ωB97M-V//ωB97X-D3(BJ) gives gaseous Fe(C2H4)(CO)3 (name: tricarbonyl(ethylene)iron) (remark: a ground state's spin is unsure) a Fe 3d weight in the hole orbital created by vertical ionization of 63 %, a C 2p weight in the hole orbital created by vertical ionization of 20 %, an O 2p weight in the hole orbital created by vertical ionization of 14 % and an rms radius of the orbital vacated by ionization without geometry relaxation of 1.5 Å.

ωB97M-V//ωB97X-D3(BJ) predicts that gaseous FeF2 (name: iron difluoride) has a Fe 3d weight in the hole orbital created by vertical ionization of 100 % and an rms radius of the orbital vacated by ionization without geometry relaxation of 0.7 Å.

ωB97M-V//ωB97X-D3(BJ) gives gaseous FeI(CO)3 (name: tricarbonyliodoiron) (remark: a ground state's spin is unsure) a Fe 3d weight in the hole orbital created by vertical ionization of 76 %, a C 2p weight in the hole orbital created by vertical ionization of 8 %, an I 5p weight in the hole orbital created by vertical ionization of 8 %, an O 2p weight in the hole orbital created by vertical ionization of 7 % and an rms radius of the orbital vacated by ionization without geometry relaxation of 1.4 Å.